Sc4SbS3 [P63/mmc] was studied in r2SCAN, where its density equals 4.26 g/cm³, its E_compound − E_competing phases equals 38 meV/atom, its atomization energy per atom equals 5.28 eV/atom and its DOS(E_F) equals 0.55 per eV per atom.
Within r2SCAN, Mg1 Na1 Sb1 [P4/nmm, tetragonal] is found to have a bulk modulus K of 29 GPa.
Mo2SbAs3O12 [Pm] was studied in r2SCAN, where its bulk modulus K equals 47 GPa.
Sc4C2As [Cmcm] was studied in r2SCAN (remark: the magnetic order is undecided), where its largest atomic magnetic moment equals 0.17 μB, its magnetic polarization J equals 0.00 T, its absolute value of the spin polarization at E_F equals 0.00 % and its E(lowest non-FM order) − E(FM) equals -3 meV per magnetic atom.
Within r²SCAN+rVV10, averaged at 300 K, In1 La3 Te6 [Cmc21, orthorhombic] is found to have an avg. m_h* of 0.55 mₑ.
B1 Cd2 Cu1 Se4 [I-4, tetragonal] (temperature: 300) was studied in r2SCAN, where its phonon thermal conductivity along the c axis at 300 K from r2SCAN Boltzmann transport calculations equals 2.47 W m⁻¹ K⁻¹.
Within Boltzmann equation in r²SCAN, Li2GeSe3 [Cmc21] is found to have a wave-like tunneling fraction of the lattice thermal conductivity at 300 K from the Boltzmann transport equation with r2SCAN of 4.21 %, a r2SCAN Boltzmann-transport lattice thermal conductivity anisotropy (highest/lowest direction) at 300 K of 1.34, a lattice thermal conductivity along the least conductive direction at 300 K (BTE, r2SCAN) of 2.47 W m⁻¹ K⁻¹, a r2SCAN Boltzmann-equation mean phonon linewidth relative to frequency at 300 K of 2.13 % and a direction-averaged lattice contribution to the thermal conductivity at 300 K from Boltzmann transport theory at the r2SCAN level of 2.86 W m⁻¹ K⁻¹.
B1 Cl1 F4 Pb1 [Pmn21, orthorhombic] was studied in DD-r²SCANH with spin-orbit coupling, where its DD-r²SCANH direct–fundamental gap difference E_g,dir − E_g equals 0.02 eV.
the (30-1) Cu2 In2 S3 Se1 surface [C2, monoclinic] was studied in r²SCAN+rVV10, where its surface formation energy equals 0.67 J/m².
the (11-22) Ca1 Cu1 Ge1 surface [P-6m2, hexagonal] was studied in r2SCAN, where its work function equals 3.03 eV.
Al1 As1 Cd1 Se1 [R3m, rhombohedral] was studied in r²SCAN+rVV10, where its density equals 4.85 g/cm³, its E_compound − E_competing phases equals 11 meV/atom and its atomization energy per atom equals 3.37 eV/atom.
Bi7 Cs3 Se12 [Cm, monoclinic] was studied in HSE06, where its calculated energy band gap equals 1.16 eV.